Q: What does PET-MAD-S 1.6+D3(BJ) (machine-learned potential) give for TiSn$_2$S$_4$Se$_2$ in Cm (remark: without LO-TO splitting)?
A: The maximum zone-center phonon frequency (no LO-TO splitting) is 354 cm^-1.

Task: estimate the PET-MAD-S 1.6 (machine-learned potential) result for Pd$_5$AuBi in P4/mmm (remark: without LO-TO splitting).
Answer: maximum zone-center phonon frequency (no LO-TO splitting) 184 cm^-1

Task: estimate the SevenNet-0 (machine-learned potential) result for Sn$_2$CSi$_5$ in Cmm2 (remark: without LO-TO splitting).
Answer: maximum zone-center phonon frequency (no LO-TO splitting) 593 cm^-1

Q: What does EAM (force field) give for Co2Ni2Cu3 in Imm2 (remark: without LO-TO splitting)?
A: The maximum zone-center phonon frequency (no LO-TO splitting) is 297 cm^-1.